First-principles data

r2SCAN meta-GGA run on La4Ge2SSe (Cmmm, orthorhombic), under 2 GPa pressure finished: maximum first-shell bond length around lanthanum = 3.080 Å, relative volume change = -2.825 %